Simulation summary

Calculations on the gas-phase dissociative electron attachment e⁻ + AsHMe2 → AsHMe⁻ + CH3 with r2SCAN-D4//ωB97X-D3(BJ) (remark: not checked against measurements) yield a thermochemical reaction threshold ΔE(0 K) of 1.65 eV.
Calculations on the gas-phase ion-pair formation e⁻ + Se(NEtMe)(OH) → Se(OH)⁻ + NEtMe⁺ (rearranged) + e⁻ with PBE0-D3(BJ)//ωB97X-D3(BJ) (remark: not checked against measurements) yield a thermochemical reaction threshold ΔE(0 K) of 5.77 eV.